DFT results

According to rVV10, SnPbSe$_{2}$Te (space group R3m, rhombohedral) has a volume of 30.3 Å³/atom.
According to HSE06@PBE, an AlGa$_{5}$N$_{6}$(10-10) slab (space group P31m, trigonal) (film 14.3 angstroms in thickness) has an electron affinity of 3.40 eV.
At the r2SCAN meta-GGA level, AlIn$_{4}$PAs$_{4}$ (space group Imm2, orthorhombic) shows a formation energy of -0.43 eV/atom.
According to PET-MAD-S 1.6 (machine-learned potential), SnGeS$_{3}$Se (space group P1, triclinic) has an energy of mixing from Sn2S3Se and Ge2S3Se in the C2 structure of -3.311 meV/atom.
At the SevenNet-l3i5 (machine-learned potential) level, SnZrBa$_{2}$O$_{6}$ (space group Fm-3m, cubic) shows a volume of 15.0 Å³/atom.
At the DFT-LDA level, a 2H-gallium monophosphide(11-20) slab (film 7.7 angstroms in thickness) shows an electron affinity of 3.99 eV. Experimentally, GaP (F-43m) has an electron affinity of 4 eV (300 K).
At the WC level, a neutral Sr monovacancy in strontium lanthanum gallate (space group Imm2, orthorhombic) ((100)-oriented, in-plane biaxial strain of -1.5%, supercell size 35 atoms) shows a net spin moment of the cell of 2 μB and a largest spin moment on one atom of 0.525 μB.
At the PBE+U level, a rock-salt holmium monobismuthide(0 0 1) slab (film 6.3 angstroms in thickness) (remark: doubtful: the cell isn't fully relaxed) shows a work function of 4.25 eV.
At the DFT-LDA level, a NiPtMo(1 0 0) slab (space group Imm2, orthorhombic) (film 6.7 angstroms in thickness) shows a theoretical band gap of 0.00 eV.
According to GGA-PBE, the (10-10) facet of silver subfluoride (Ag$_{2}$F) (space group P-3m1, trigonal) (film 7.6 angstroms in thickness) has a surface energy of 0.66 J/m2.
At the GGA-PBEsol level, neutral H at an interstitial site in carborundum (space group P6$_{3}$/mmc, hexagonal) (calculated in a cell of 48 atoms) shows a largest shift of a host atom of 0.192 Å.
At the GGA-PBEsol level, a PtZrSi(0 1 0) slab (space group Pnma, orthorhombic) (film 3.9 angstroms in thickness) (remark: doubtful: it includes the strain energy of another functional's geometry) shows a surface energy of 2.37 J/m2.
According to GGA-PBEsol, a Hg atom occupying a Ga lattice site (site 1 of 2) in Al$_{4}$Ga$_{2}$PAs$_{5}$ (space group P3m1, trigonal) (12.5% Hg doping) has a lattice constant a of 3.981 Å, a lattice constant c of 19.75 Å, a mean distance from the doped site to its 4 nearest neighbours of 2.584 Å and a change in volume per atom of 0.765 %.
According to r2SCAN meta-GGA, the (100) surface of MgCdZn3Se5 (space group Imm2) (8.2 Å film) has a mean distance to the nearest neighbour of 2.446 Å, a distance between the film's outermost nuclei of 6.652 Å and a shortest distance between two atoms of 2.402 Å.
At the GGA-PBE level, a NbTiS$_{4}$(1 0 0) slab (space group Cmmm, orthorhombic) (film 12.5 angstroms in thickness) shows a work function of 5.37 eV.
At the r2SCAN+rVV10 level, a two-dimensional (2D) nanosheet of BiSbTe$_{3}$ (space group R3m, rhombohedral) (1L nanosheet) shows a theoretical smallest direct gap of 1.178 eV.